DFT results

At the r2SCANh level, triclinic ZrTi8Si15O48 [No. 1] shows a net spin moment of 0.0 μ_B/atom. At the r2SCAN level, orthorhombic ScZrFe2GeSi [No. 51] shows a net spin moment of 0.8 μ_B/atom. According to r2SCAN+U+rVV10, CsKMo3O10 [Pnma] has a net spin moment of 0.0 μ_B/atom. According to r2SCAN, orthorhombic Hf5Ti2N8 [No. 63] has a net spin moment of 0.0 μ_B/atom. According to r2SCAN, Li2AcPt3 [P6/mmm] has a net spin moment of 0.0 μ_B/atom. According to vdW-DF-cx, ThCo2Si [Cmcm] has a net spin moment of 0.0 μ_B/atom. According to r2SCAN, Li2PdPtIn [R3m] has a net spin moment of 0.0 μ_B/atom. According to r2SCANh, Bi3HfGeTa11O36 [P1] has a net spin moment of 0.0 μ_B/atom. According to LDA, cubic LuCu4Ag [No. 216] has a net spin moment of 0.0 μ_B/atom. According to r2SCAN+rVV10, rhombohedral Y4ON3 [No. 166] has a net spin moment of 0.0 μ_B/atom. According to r2SCAN+rVV10, RbInTe2 [C2/c] has a net spin moment of 0.0 μ_B/atom. According to r2SCANh, rhombohedral RbK2NaIn4O8 [No. 166] has a net spin moment of 0.0 μ_B/atom. According to r2SCAN, tetragonal Fe4BeAs2 [No. 140] has a net spin moment of 1.4 μ_B/atom. According to r2SCAN, orthorhombic BaYHO2 [No. 74] has a net spin moment of 0.0 μ_B/atom. At the r2SCAN level, orthorhombic Zn5OS4 [No. 36] shows a net spin moment of 0.0 μ_B/atom. According to PBEsol, hexagonal Fe2GaTe [No. 194] (remark: the magnetic order is undecided) has a net spin moment of 0.0 μ_B/atom. According to r2SCAN, trigonal K2Tl2V2O7 [No. 164] has a net spin moment of 0.0 μ_B/atom. According to r2SCAN, tetragonal BaAu2Sn2 [No. 129] has a net spin moment of 0.0 μ_B/atom. According to r2SCAN, ZnSc2Ga2O7 [P3m1] has a net spin moment of 0.0 μ_B/atom. According to r2SCAN, trigonal Ti2Hg2N [No. 164] has a net spin moment of 0.0 μ_B/atom. At the r2SCAN level, monoclinic BaTh2N3 [No. 12] shows a net spin moment of 0.0 μ_B/atom. According to r2SCAN, hexagonal Zr4O2N3 [No. 194] has a net spin moment of 0.0 μ_B/atom. At the r2SCAN+rVV10 level, orthorhombic CsKMg2F6 [No. 63] shows a net spin moment of 0.0 μ_B/atom. According to HSE06, Ga4Ge3O12 [C2/m] has a net spin moment of 0.0 μ_B/atom.